According to PBEsol, PbSnSe2 (R-3m) (pressurized to 2 GPa) has a unit-cell parameter a of 4.211 angstrom, a cell parameter along the c axis of 20.66 angstrom, a theoretical density of 7.597 g/cm^3, an average nearest-neighbor distance ⟨dNN⟩ of 2.962 angstrom, a d_min(Pb–first shell) of 3.014 angstrom and a largest Pb–ligand distance in the first coordination shell of 3.014 angstrom.

According to PBEsol, lanthanum copper oxyselenide (LaCuOSe) (P4/nmm) (-2.4% biaxial strain parallel to (001)) has a static dielectric constant κ of 18.8.